{"compound": "CrVO4", "space_group": "P-421m", "system": "-2.4% biaxial strain in the (100) plane", "method": "PET-OMat-S (machine-learned potential)", "energy relative to the unstrained cell [meV/atom]": 9.832, "mean in-plane stress, positive in tension [GPa]": -6.361}
{"compound": "MnCoPt6", "space_group": "P4/mmm", "method": "MACE-MPA-0 (machine-learned potential)", "volume [Å³/atom]": 15.0}
{"compound": "GeSSe", "space_group": "P3m1", "system": "-0.5% uniaxial strain along [1-100]", "method": "PBE+D3(BJ)", "lowest optical phonon at the zone centre (negative if imaginary) [cm⁻¹]": 137.9}
{"compound": "iron", "space_group": "Fm-3m", "method": "GGA-PBEsol", "remark": "doubtful", "density of states within about 0.2 eV of the Fermi level [states/eV per atom]": 1.627, "mean Fermi velocity [10⁵ m/s]": 3.748, "shear modulus (Hill average) [GPa]": 191.4, "Young's modulus (Hill average) [GPa]": 478.5, "elastic constant C11 [GPa]": 472.1, "elastic constant C12 [GPa]": 242.8, "experiment": "Fe (bcc, Im-3m): Young's modulus 211 GPa; Fe (α, Im-3m): shear modulus 82 GPa (293 K)"}
{"compound": "stannic oxide", "space_group": "I4/m", "system": "+1.6% uniaxial strain along [001], other dimensions held", "method": "GGA-PBE", "mean distance to the nearest neighbour [Å]": 2.090, "shortest distance from Sn to its first shell of neighbours [Å]": 2.077, "longest distance from Sn to its first shell of neighbours [Å]": 2.137}
{"compound": "SnCdO2", "space_group": "P4mm", "method": "rVV10", "volume [Å³/atom]": 17.9}
{"compound": "Mn6ZnGeC2", "space_group": "P4/mmm", "system": "+1% uniaxial strain along [001]", "method": "SevenNet-l3i5 (machine-learned potential)", "volume [Å³/atom]": 11.3}
{"compound": "YPb2TaO6", "space_group": "P4/mmm", "system": "at 12 GPa", "method": "MACE-MPA-0 (machine-learned potential)", "volume [Å³/atom]": 14.1}